{"compound": "4H-gallium antimonide", "system": "(21-30) facet", "method": "r²SCAN", "surface energy [J/m²]": 0.56}
{"compound": "GdBi15Te15Se16S", "space_group": "P1, no. 1", "system": "(100) facet", "method": "r2SCAN+rVV10", "surface energy [J/m²]": 0.36}
{"compound": "RbC9 (rubidium carbide)", "space_group": "P63/mmc, no. 194", "system": "(0001) facet", "method": "r²SCAN", "surface energy [J/m²]": 0.18}
{"compound": "HfW2O6 (hafnium tungsten oxide)", "space_group": "P21/c, no. 14", "system": "(100) facet", "method": "r²SCAN", "surface energy [J/m²]": 1.63}